Simulation summary

Formula & Space group & System & Functional & Remark & Result \\
\hline
trigonal Al2PSb & P3m1 & same cell size and shape as Ga2PSb & DFT (PBEsol) & - & theoretical band gap 0.3 eV \\
orthorhombic In3AlN3Sb & Pmm2 & - & vdW-DF-cx & - & theoretical band gap 0.0 eV \\
tetragonal MnFe2Co9 & P4/mmm & - & MEAM (force field) & without LO-TO splitting & top optical phonon 278 cm⁻¹ \\
PbZnSeTe & P3m1 & - & GW (G0W0@PBE) & - & theoretical band gap 1.0 eV \\
hexagonal SrAu2 & P6/mmm & - & DFT (PBE) & - & elastic Debye temperature 144.3 K \\
AgInCr4Se8 & F-43m & -2.25% biaxial strain in the (111) plane & DFT (LDA) & - & density of states within about 0.4 eV of the Fermi level 0.147 states/eV per atom; spin polarisation near the Fermi level 53.59 %; largest spin moment on one atom 3.286 μB \\
trigonal Zn4S3O & P3m1 & (0001)-plane biaxial strain: +2% & hybrid DFT (HSE06) & - & theoretical band gap 2.2 eV \\
hexagonal Na6CTe & P-6m2 & - & PET-MAD-S 1.6 (machine-learned potential) & without LO-TO splitting & top optical phonon 342 cm⁻¹ \\